{"formula": "antiperovskite CCo3Mg(111) surface", "sg": "Pm-3m, cubic", "xc": "r²SCAN", "E_vac − E_F [eV]": 4.61}
{"formula": "olivine GeMn2S4", "xc": "r²SCAN", "D_calc [g/cm3]": 3.64, "decomposition energy ΔE_d (compound minus competing phases) [meV atom⁻¹]": -2, "cohesive energy E_c [eV atom⁻¹]": 3.98, "measured": "density = 3.59 g/cm³ (orthorhombic, calculated from X-ray cell)"}
{"formula": "AuGaI4", "sg": "P2/c", "xc": "optB86b-vdW", "net magnetization [μB per atom]": 0.00}
{"formula": "Co3GaGe2", "sg": "P6/mmm, hexagonal", "xc": "PBEsol+DMFT at 600 K with a fixed double counting, paramagnetic", "gap in the paramagnetic DMFT spectral function [eV]": 0.0, "DMFT mass renormalization": 1.57, "electronic specific heat coefficient γ per formula unit from dynamical mean-field theory [mJ/(mol K²)]": 18.1, "largest unscreened (instantaneous) local moment along one axis within DMFT [Bohr magnetons]": 1.40, "max. long-lived local moment m_z (DMFT, PM phase) [Bohr magnetons]": 0.29}
{"formula": "ZrTi2S", "sg": "Cmcm", "xc": "r²SCAN", "net magnetization [μB per atom]": 0.00}
{"formula": "Co2P2O7", "sg": "P21/c", "xc": "r²SCAN+U", "highest magnetic moment on any atom [Bohr magnetons]": 2.62, "net magnetization [T]": 0.00, "E(lowest non-FM order) − E(FM) [meV per magnetic atom]": -3}
{"formula": "Cu2HgGeSe3S", "sg": "Cm", "xc": "r²SCAN+rVV10", "average volume per atom [A^3/atom]": 22.0}
{"formula": "spinel Ga2O4Zn", "xc": "r²SCAN", "bulk modulus B_0 [GPa]": 197, "measured": "bulk modulus = 233 GPa (spinel)"}
{"formula": "Cu2RbS3", "sg": "C2/m, monoclinic", "xc": "r²SCANh", "calculated band gap E_g [eV]": 1.30}
{"formula": "monoclinic Br6K2Te", "xc": "a learned potential, Reuss's bound at 300 K, on a structure that the potential relaxed and DFT didn't", "K_R (300 K, MLIP) [GPa]": 10.8}
{"formula": "T2-Al2C2Mg", "xc": "AFQMC on cohesion (with the RPA's size correction)", "E_coh (AFQMC) [eV atom⁻¹]": 4.96, "fraction of the cohesive energy due to electron correlation [%]": 34}
{"formula": "CoPS", "sg": "P213", "case": "(100) surface, no spin", "xc": "r²SCAN+rVV10", "valence band maximum below the vacuum level [eV]": 5.37}
{"formula": "HfPtAl", "sg": "P-62m", "case": "(10-11) surface", "xc": "r²SCAN", "surface energy [J m⁻²]": 2.01}
{"formula": "B8Mn3Mo3", "sg": "Pmm2, orthorhombic", "xc": "r²SCAN+DMFT at 600 K with a fixed double counting, paramagnetic", "gap in the paramagnetic DMFT spectral function [eV]": 0.0, "largest unscreened (instantaneous) local moment along one axis within DMFT [Bohr magnetons]": 2.41, "max. long-lived local moment m_z (DMFT, PM phase) [Bohr magnetons]": 1.65}
{"formula": "Ca5Sb3(0001) surface", "sg": "P63/mcm, hexagonal", "xc": "r²SCAN+rVV10", "surface energy [J m⁻²]": 0.64}
{"formula": "Bi2Fe", "sg": "I4/mcm, tetragonal", "xc": "r²SCAN", "heat of formation [eV atom⁻¹]": 0.36}
{"formula": "Nowotny–Juza AsLiMg", "xc": "r²SCAN", "heat of formation [eV atom⁻¹]": -0.57}
{"formula": "wurtzite GaN", "sg": "P63mc", "case": "(10-10) surface", "xc": "r²SCAN", "surface energy [J m⁻²]": 1.87}
{"formula": "Ca3MgO4", "sg": "R-3m, rhombohedral", "xc": "HSE", "calculated min. direct gap [eV]": 6.01}
{"formula": "Ag2BaGeTe4", "sg": "I222, orthorhombic", "xc": "r²SCAN+rVV10", "heat of formation [eV atom⁻¹]": -0.59}
{"formula": "CdIn4SSb4", "sg": "R3m, rhombohedral", "xc": "r²SCAN+rVV10", "average volume per atom [A^3/atom]": 32.9}
{"formula": "BeN2Sr2", "sg": "I4/mmm, tetragonal", "xc": "diffusion Monte Carlo on cohesion (with LDA's fixed nodes)", "DMC atomization energy per atom [eV atom⁻¹]": 4.20}
{"formula": "CdNaO2Rb", "sg": "C2/c, monoclinic", "xc": "r²SCAN", "D_calc [g/cm3]": 4.68, "decomposition energy ΔE_d (compound minus competing phases) [meV atom⁻¹]": -16, "cohesive energy E_c [eV atom⁻¹]": 3.03}
{"formula": "PtV5(001) surface", "sg": "C2/m, monoclinic", "xc": "r²SCAN", "E_vac − E_F [eV]": 4.31}
{"formula": "Fe17O18", "sg": "P-1, triclinic", "xc": "r²SCAN+U", "average volume per atom [A^3/atom]": 10.3}
{"formula": "SrAlIO6", "sg": "P312", "xc": "r²SCAN", "G-modulus [GPa]": 56, "Young's modulus of elasticity [GPa]": 144}
{"formula": "Mo2O4Zn", "sg": "Ima2, orthorhombic", "xc": "r²SCAN", "D_calc [g/cm3]": 6.96, "decomposition energy ΔE_d (compound minus competing phases) [meV atom⁻¹]": 67, "cohesive energy E_c [eV atom⁻¹]": 5.23, "D(E_F) [per eV per atom]": 0.08}
{"formula": "BaGaH5(111) surface", "sg": "Pmn21, orthorhombic", "xc": "r²SCAN", "surface energy [J m⁻²]": 0.32}
{"formula": "CoMn2", "sg": "Imma, orthorhombic", "xc": "r²SCAN", "D_calc [g/cm3]": 7.46, "decomposition energy ΔE_d (compound minus competing phases) [meV atom⁻¹]": 117, "cohesive energy E_c [eV atom⁻¹]": 3.84, "D(E_F) [per eV per atom]": 0.40}
{"formula": "AgSn2Te3", "sg": "Immm", "case": "(103) surface", "xc": "r²SCAN", "E_vac − E_F [eV]": 4.72}
{"formula": "AsCoMn(100) surface", "sg": "Pnma, orthorhombic", "xc": "r²SCAN", "surface energy [J m⁻²]": 1.14}
{"formula": "Mo3N4Ti", "sg": "Pm-3m, cubic", "xc": "r²SCAN", "average volume per atom [A^3/atom]": 10.1}